[rVV10] CH3N3O2Se (P-1): calculated bandgap energy = 2.87 eV